Compound; Case; Theory; Remark; Standard Gibbs energy change at 25 °C [kJ/mol]
aqueous conversion of [La(C2H4NO2)2(H2O)5]⁺ (capped square antiprismatic, singlet, ligand bound by 2 amine N and 2 carboxyl O) to [La(C2H4NO2)2(H2O)4]⁺ (dodecahedral, singlet, ligand bound by 2 amine N and 2 carboxyl O); "balanced by liquid water; ligand, in any protonation state: glycinate"; ωB97M-V/SMD//B3LYP-D4 with no outer waters; not checked against measurements; 1.0
the aqueous conversion of [Pb(HSO4)(H2O)5]⁺ (roughly octahedral, singlet, ligand bound by 1 sulfuryl O, protonated at sulfuryl O) to [Pb(HSO4)(H2O)3]⁺ (seesaw, singlet, ligand bound by 1 sulfuryl O, protonated at sulfuryl O); "balanced by liquid water; ligand, in any protonation state: sulfate"; PBE0-D3(BJ)/SMD//B3LYP-D4 with no outer waters; not checked against measurements; -8.8
aqueous conversion of [Sc(NO3)(OH)(H2O)4]⁺ (distorted pentagonal bipyramidal, singlet, ligand bound by 2 O) to [Sc(NO3)(OH)(H2O)3]⁺ (octahedral, singlet, ligand bound by 2 O); "balanced by liquid water; ligand, in any protonation state: nitrate"; LC-ωPBE-D3(BJ)/SMD//B3LYP-D4 with no outer waters; not checked against measurements; 14.4
the aqueous conversion of [V(C2O4)(H2O)4]⁺ (octahedral, triplet, ligand bound by 2 carboxyl O) to [V(C2O4)(H2O)5]⁺ (capped trigonal prismatic, triplet, ligand bound by 2 carboxyl O); "balanced by liquid water; ligand, in any protonation state: oxalate"; r2SCAN-D4/SMD//B3LYP-D4 with no outer waters; not checked against measurements; 13.2
aqueous conversion of [Co(NO3)2(H2O)4]⁺ (octahedral, singlet, ligand bound by 2 O) to [Co(NO3)2(H2O)3]⁺ (pentagonal bipyramidal, quintet, ligand bound by 4 O); "balanced by liquid water; ligand, in any protonation state: nitrate"; r2SCAN-D4/SMD//B3LYP-D4 with no outer waters; not checked against measurements; 13.3
the aqueous conversion of [Ce(C4H4O5)(H2O)6]⁺ (tricapped trigonal prismatic, doublet, ligand bound by 1 alcohol OH and 2 carboxyl O, protonated at coordinated alcohol O) to [Ce(C4H4O5)(H2O)6]⁺ (square antiprismatic, doublet, ligand bound by 2 carboxyl O, protonated at alcohol O); ligand, in any protonation state: L-malate; r2SCAN-D4/SMD//B3LYP-D4 with no outer waters; "not checked against measurements; Ce's f orbital was held fixed, which can move it by several kJ/mol"; 5.9
aqueous conversion of [Sc(C2O4)2(H2O)3]⁻ (pentagonal bipyramidal, singlet, ligand bound by 4 carboxyl O) to [Sc(C2O4)2(H2O)2]⁻ (octahedral, singlet, ligand bound by 4 carboxyl O); "balanced by liquid water; ligand, in any protonation state: oxalate"; r2SCAN-D4/SMD//B3LYP-D4 with no outer waters; not checked against measurements; 3.6
aqueous conversion of [Co(C3H4N2)2(OH)(H2O)2]⁺ (trigonal bipyramidal, quartet, ligand bound by 2 ring N, protonated at ring N ×2) to [Co(C3H4N2)2(OH)(H2O)]⁺ (tetrahedral, quartet, ligand bound by 2 ring N, protonated at ring N ×2); "balanced by liquid water; ligand, in any protonation state: imidazole"; r2SCAN-D4/SMD//B3LYP-D4 with no outer waters; not checked against measurements; -5.7